DFT results

clean AlN(10-10) surface, ordered monolayer of the alcohol C4H10O (R-OH → RO* + H*, R = butyl, H* on a surface anion)
functional: r2SCAN+rVV10 on rev-vdW-DF2 geometries
remark: this kind of calculation missed its lab check
molecular areal density of lowest energy per molecule (candidates 2.59, 3.24 and 4.32): 3.24 molecules/nm²

hexagonal tantalum diboride (TaB2) [P6/mmm], interstitial Pt (Pt_i) diffusion
functional: RPBE on r2SCAN geometries
remark: not checked against measurements
migration barrier within the (001) plane: 4.32 eV
Em (3D), upper bound: 5.01 eV
solution energy at the highest saddle point, relative to bulk Pt: 10.48 eV
true interstitial energy above the ground-state configuration on a host lattice site: 4.84 eV
migration barrier for purely interstitial diffusion, without occupying a host lattice site: 0.10 eV

orthorhombic Hf0.5Zr0.5O2(100) on amorphous SiO2, Si atom (bonded to 3 O at 1.62 to 1.63 Å and 1 Si at 2.40 Å; 1.2 Å from the defect's centre; 2.9 Å into the amorphous SiO2 from the interface) at an O vacancy (charge 0; 1.9 Å into the amorphous SiO2 from the interface) in a stack
functional: r2SCAN ΔSCF on HSE06 geometries
remark: atoms' shifts narrowly missed their lab check; one small model of the interface; the alloy is an ordered stand-in; the frozen core made Si's shifts 12% too large in test molecules
Si 2p chemical shift from the average binding energy in the bulk-like region of the amorphous SiO2 in the absence of the defect: -0.69 eV

amorphous In-Zn oxide (In:Zn = 5:1), O atom (neighbours Zn at 2.01 Å (which has 3 O), In at 2.05 Å (6 O), Zn at 2.09 Å (4 O), In at 2.18 Å (6 O); 2.76 Å from the defect) at an O vacancy (charge 0; the missing O was bonded to 1 In and 2 Zn; nearest metals Zn at 1.6 Å, Zn at 1.6 Å, In at 1.8 Å, In at 3.1 Å and In at 3.6 Å), 1 eV broadening, energy scale calibrated to ZnO's measured peak
functional: r2SCAN with half a core hole
remark: such values missed their lab check; a learned potential made the glass
O K-edge absorption onset at a cross section of 0.25 Mb: 531.55 eV
absorption-weighted mean photon energy ⟨E⟩ at the O K edge from 528 to 548 eV: 538.59 eV
X-ray absorption peak energy Ep (O K edge, 1st of 3 peaks): 533.4 eV
position of the 2nd of 3 oxygen K-edge absorption peaks: 538.0 eV
hν at O K-edge XAS peak 3 of 3: 540.9 eV

o-hafnium(IV) oxide [Pca2_1], Zr–H defect pair (Zr_Hf–H_i), charge +1, C1 symmetry, local vibrational mode: the highest of 3, mainly a stretch of O-H
functional: r2SCAN
ν_harm: 3567 1/cm
harmonic vibrational frequency of the deuterated defect (H → D): 2593 1/cm
harmonic frequency ω with an O atom 0.97 Å away from the defect's H labeled as ¹⁸O instead of ¹⁶O: 3555 1/cm

monoclinic indium gallium zinc oxide (InGaZnO4) [P2/m], O–O defect pair (O_i–O_i), cation-ordered structure, total magnetic moment 1 μB for q = -1 and 0 μB for q = -2
functional: HSE06
remark: one charge is never the lowest (negative U); the pair isn't bound at some charges
generalised configuration coordinate offset ΔQ between the -1 and -2 charge states: 2.89 amu^½ Å
largest atom displacement on changing charge state, -1/-2: 0.20 Å

monoclinic HfO2(010) with platinum(111) top and bottom electrodes, Hf atom (bonded to 7 O at 2.08 to 2.22 Å; 1.9 Å from the defect's centre; 5.1 Å into the monoclinic HfO2(010) from the electrode's outer plane) at an O vacancy (4.1 Å into the monoclinic HfO2(010) from the electrode's outer plane) in a stack
functional: PBEsol ΔSCF on r2SCAN geometries
remark: atoms' shifts narrowly missed their lab check; one small model of the interface; atoms move off their sites; the defect has rebonded away from its first site; the oxide's binding energies are probably too high
Hf 4f XPS binding energy difference (solid vs. Fermi level minus gas-phase HfF4 vs. vacuum level): -8.53 eV

product complex for the gas-phase ligand-exchange reaction WH2(O)Cl2 + AlH3 → WH3(O)Cl + AlH2Cl, singlet state
functional: PBE0-D3(BJ)//ωB97X-D3(BJ) (ωB97X-V for some structures)
remark: not checked against measurements
enthalpy relative to the separated reactants at 298 K: -172.3 kJ/mol

bilayer WSSe with the Se–Se interface (S–W–Se/Se–W–S) and AbA BcB stacking, in-plane lattice strained +2% along both axes, site letters run upward, cations lowercase and anions uppercase
functional: optB86b-vdW
remark: not checked against measurements
electrostatic potential difference (vacuum above minus vacuum below): -45.1 mV
rigid-layer shear mode frequency: 15.5 1/cm
interlayer breathing mode of rigid layers: 26.6 1/cm
K-point splitting of the top two valence bands: 55 meV
site-averaged interlayer electrostatic potential difference φ_upper − φ_lower: -43.6 mV

O vacancy near the amorphous HfO2/amorphous SiO2 interface, at a depth of 0.8 Å in amorphous SiO2 from interface 1
functional: r2SCAN
remark: one site in one model; shallow levels aren't counted; a nearby site is lower; a lower state of another sort isn't counted
thermodynamically stable charge state with EF at the valence band maximum of amorphous HfO2: 2 e
thermodynamically stable charge state for EF at the a-HfO2 CBM: 0.00 e

aqueous cleavage of the Si-C bond of Si(OH)3-CH2F (a cluster model of a low-k film, as made or after a plasma) by OH⁻, with 3 extra explicit water molecules and 1 M etchant, via an associative route
functional: PBE0-D3(BJ)/SMD//B3LYP-D4
remark: this method missed its lab check
Gibbs free energy of the reactant complex relative to the separated reactants at 25 °C: -14.9 kJ/mol
G(TS1) − G(separated reactants) for Si–O formation at 25 °C: 36.9 kJ/mol
ΔG(INT) vs. separated reactants (adduct, 25 °C): 12.2 kJ/mol
Gibbs energy of the Si–C cleavage/H-transfer transition state (TS2) at 25 °C measured from the reactants at infinite separation: 96.3 kJ/mol
ΔGPC relative to isolated reactants (T = 25 °C): -110.3 kJ/mol

reaction Co(tmeda)Cl2* → Co(CH3N(CH3)CH2CHN(CH3)CH3)Cl2* + H* on Si-terminated CoSi2(111) precovered with 6.1 I per nm², 1.49 nm² cell, tmeda: tetramethylethylenediamine
functional: r2SCAN+rVV10//rev-vdW-DF2
remark: the same calculation in rev-vdW-DF2 missed its lab check on clean surfaces' barriers; the barrier may be too high, as the path starts above the reactants' lowest state; the layer rearranges into a higher form than its reference, and a lower one may exist; the search may have missed a lower arrangement of the layer
apparent activation energy relative to the gas-phase reactant: 2.15 eV